First-principles data

compound, system, functional, remark, Bader charge on Cl in the ground state [e], atoms-in-molecules (AIM) charge on Cl with the core vacancy present and its charge counted [e], "ΔN_Bader of the adsorbate (core-hole state minus ground state, overestimates charge transfer)", spread of the Cl 2p3/2 initial-state shifts across like atoms (highest minus lowest) [eV]
hydroxylated m-HfO2(-111) slab with 2.3 singly coordinated and 2.3 bridge-bonded OH groups per nm² of surface, "Cl atom (in Cl3HMoO; bonded to Mo, and to Hf of the surface; one of 2 alike) of the adsorbed product of the step O-MoCl4* + H2O → O-MoCl3(OH)* + HCl (earlier: MoCl5 binds at O-H and loses Cl as HCl), coverage 0.76 per nm²", r2SCAN on r2SCAN+rVV10 geometries, the product may have lower forms, -0.66, 0.01, 0.20, 0.20